crystal & space group & case & method & result \\
\hline
CoNi$_3$Si$_8$ & Cmmm & neutral interstitial N atom ($\mathrm{N_{i}}$), 24-atom cell & DFT-PBEsol & density of states N(E) averaged over approximately E$_F$ ± 0.4 eV 0.197 states/eV per atom \\
GaB$_5$Sb$_3$As$_3$ & Cm & - & DFT (r2SCAN) & density of states N(E) averaged over approximately E$_F$ ± 0.4 eV 0.051 states/eV per atom; ΔE$_{mix}$ vs. Cm GaB$_5$As$_6$ and Cm GaB$_5$Sb$_6$ 72.22 meV per atom \\
NiAs-type chromium monoantimonide & - & (11$\bar{2}$0) surface, 8.0 Å film & DFT (LDA) & density of states N(E) averaged over approximately E$_F$ ± 0.4 eV 0.689 states/eV per atom; DOS spin polarization near E$_F$ 39.30 %; maximum local spin moment 3.484 Bohr magnetons \\
CdI2-type iron diiodide & - & Ag incorporated on the Fe sublattice ($\mathrm{Ag_{Fe}}$), 11.1% Ag & rev-vdW-DF2 & density of states N(E) averaged over approximately E$_F$ ± 0.4 eV 1.032 states/eV per atom; DOS spin polarization near E$_F$ -70.62 %; total spin moment m$_s$ of the cell 32.99 Bohr magnetons; maximum local spin moment 3.399 Bohr magnetons \\
Ti$_3$Se$_2$Te$_4$ & P3m1 & - & optB88-vdW & density of states N(E) averaged over approximately E$_F$ ± 0.4 eV 0.445 states/eV per atom \\
Hf$_4$ZrC$_5$ & C2/m & - & r²SCAN+rVV10 & density of states N(E) averaged over approximately E$_F$ ± 0.4 eV 0.128 states/eV per atom \\
YAuZn$_4$ & P6/mmm & - & DFT (r2SCAN) & density of states N(E) averaged over approximately E$_F$ ± 0.4 eV 0.359 states/eV per atom \\
ordered Ba₀.₅Sr₀.₅HfPt₂Bi₂ & R3m & - & r²SCAN+rVV10 & density of states N(E) averaged over approximately E$_F$ ± 0.4 eV 0.244 states/eV per atom \\